Formula & Space group & Functional & Remark & Formation energy [eV per atom] & experiment \\
\hline
NbSi2C3 & Imm2 & rSCAN & doubtful: it includes the strain energy of another functional's geometry & 0.00 & - \\
Ba2TlNbO6 & Fm-3m & SCAN & - & -2.66 & - \\
Pt5Zn & P4/mmm & HSE06 & doubtful: it includes the strain energy of another functional's geometry & -0.25 & - \\
Sr2Sn & Fm-3m & PBEsol & - & -0.61 & - \\
Cs2RbBr3 & P-3m1 & LDA & - & -2.21 & - \\
Hg3ZnSeTe3 & Cm & PET-OMat-S (machine-learned potential) & - & -0.24 & - \\
Zn2GeO4 & Imma & LDA & - & -1.77 & - \\
InZn2 & C2/m & HSE06 & - & 0.09 & - \\
K5AuO2Te & P4/mmm & PBEsol & - & -1.08 & - \\
Cs3KRb2Au3Cl3 & Cm & SCAN+rVV10 & - & -1.27 & - \\
KAl2NbO6 & C2/m & PBEsol & - & -2.63 & - \\
HfAuAl & F-43m & PET-OMAD-S (machine-learned potential) & - & -0.54 & - \\
HfZr2TiO8 & Cmm2 & r²SCAN & - & -3.59 & - \\
SrMgIn2 & Fm-3m & optPBE-vdW & - & -0.31 & - \\
TiNi2Al & P4/mmm & LDA & doubtful: it includes the strain energy of another functional's geometry & -0.53 & - \\
Ba2Sr2Cd4Si3Ge & I4mm & LDA & - & -0.46 & - \\
RbGaH & R-3m & OFR2 & - & -0.20 & - \\
MgScHf & P4/nmm & r2SCAN-L & - & -0.02 & - \\
TlSe-type InGaSe2 & I4/mcm & SCAN+rVV10 & - & -0.57 & - \\
In3Bi2 & P-3m1 & PBEsol+D3 & doubtful: it includes the strain energy of another functional's geometry & 0.07 & - \\
MoRu3Co2 & P-6m2 & r²SCAN & - & 0.19 & - \\
InGa3AlP5 & Imm2 & r2SCAN+D4 & - & -0.52 & - \\
WNb2CN2 & Amm2 & PET-OMat-S (machine-learned potential) & - & -0.74 & - \\
NaAlAsH & P63mc & PET-MAD-S 1.6 (machine-learned potential) & - & -0.54 & - \\
stannite Ag2ZnGeS4 & - & PBEsol & - & -0.37 & Ag2ZnGeS4 (phase not stated): formation enthalpy -448.9 kJ/mol (298.15 K, from equilibrium with GeS, Ge and ZnS, extrapolated from about 500 K, EMF of galvanic cells) \\
Ca3BAsO3 & P6_3/mmc & r²SCAN & - & -2.65 & - \\
BaMgAg2 & R-3m & r²SCAN & - & -0.24 & - \\
L21 ScPt2In & - & mBEEF & - & -1.01 & - \\
TaTi2CN2 & Cm & LDA & doubtful: it includes the strain energy of another functional's geometry & -1.23 & - \\
Ag2Sn3 & P-3m1 & HSE06 & - & 0.14 & - \\
In3Al2P2Sb3 & R3m & GAM & - & 0.13 & - \\
MgIn3Ga2O8 & Imm2 & r²SCAN & - & -1.95 & - \\